DFT results

## Mn3Ga2Al (Cmmm)
PET-OMat-S (machine-learned potential) results
K_0: 114 GPa

## TiAs2O6H2 (P-3)
SevenNet-0+D3(BJ) (machine-learned potential) results
K_0: 17 GPa

## NaGaIn2I6 (R-3)
PET-MAD-S 1.6 (machine-learned potential) results
K_0: 13 GPa

## Rh4PtAl5 (P4/mmm)
PET-MAD-S 1.6 (machine-learned potential) results
K_0: 173 GPa

## AuMnS2 (R-3m)
DFT-PBEsol results
K_0: 109 GPa

## YScIn2N4 (Cm)
PET-OMAD-S (machine-learned potential) results
K_0: 171 GPa

## SnHg3Se2Te2 (Fmm2)
DFT-PBEsol results
K_0: 53 GPa

## ordered RhClI0.5Br1.5 (P1)
rVV10 results
K_0: 25 GPa

## MnFe2Rh (I4/mmm)
MACE-MPA-0 (machine-learned potential) results
K_0: 137 GPa

## Ba2TlVO6 (I4/m)
DFT-HSE06 results
remark: doubtful
K_0: 149 GPa

## AlInS2Se (Cc)
DFT-PBEsol results
K_0: 22 GPa

## GaAlNP (P-4m2)
DFT-HSE06 results
K_0: 128 GPa

## ordered Al0.5In0.5NbO4 (Cm)
DFT-PBEsol results
K_0: 172 GPa

## Ba2CrTeO6 (Fm-3m)
SevenNet-l3i5 (machine-learned potential) results
K_0: 110 GPa

## Ag2AlF5 (Immm)
PET-MAD-S 1.6 (machine-learned potential) results
K_0: 74 GPa

## copper(II) phosphide (P-4m2)
MACE-MPA-0 (machine-learned potential) results
K_0: 108 GPa

## TlAu2Sb (R-3m)
PET-OMAD-S (machine-learned potential) results
K_0: 61 GPa

## TiMoCSi (Pmm2)
DFT-PBEsol results
K_0: 189 GPa

## YAgPb2S4 (P2/m)
PET-OMat-S (machine-learned potential) results
K_0: 58 GPa

## calcium metatantalate (P4/mmm)
SOGGA results
K_0: 214 GPa

## AgTaSe3 (Cmcm)
PET-OMat-S (machine-learned potential) results
K_0: 66 GPa

## ordered Mg0.5Zn0.5BeSeS (P2)
PET-OMat-S (machine-learned potential) results
K_0: 66 GPa

## TaAsO5 (P4/nmm)
MACE-MPA-0 (machine-learned potential) results
K_0: 110 GPa

## SiSn (I212121)
DFT-PBEsol results
K_0: 62 GPa